* bare TiN(100), I atom (in I3Si; bonded to Si) of reacted SiI4 (split into I3Si (on Ti) and I (on Ti)), coverage 0.86 per nm²: RPBE ΔSCF on r²SCAN+rVV10 geometries (remark: its lab check passed, but had no case like this; other products may be lower; a charge-transfer final state, so the main line may lie higher) BE(I 3d5/2) relative to the Fermi edge with single-line experimental calibration 620.14 eV
* fluorinated (-111) face of monoclinic-phase HfO2 carrying 18.3 fluorine atoms per square nanometer, I atom (bonded to Hf; one of 3 alike) of intact adsorbed HfI4, coverage 0.76 per nm²: HSE06 ΔSCF on r²SCAN+rVV10 geometries (remark: its lab check passed, but had no case like this; the surface is metastable, as it has a lower form; at best metastable, as a reacted form is lower; a bond of the surface opens) I 3d5/2 core-level binding energy (CLBE, from the surface's pre-adsorption vacuum level, aligned to one measured peak) 625.20 eV
* GaN(10-10) (clean surface), I atom (in H2ISi; bonded to Si, and to Ga of the surface) of reacted SiH2I2 (split into H2ISi (on Ga and N) and I (on Ga)), coverage 1.01 per nm²: r²SCAN ΔSCF on r²SCAN+rVV10 geometries (remark: its lab check passed, but had no case like this; other products may be lower) I 3d5/2 core-level binding energy (CLBE, from the surface's pre-adsorption vacuum level, aligned to one measured peak) 625.53 eV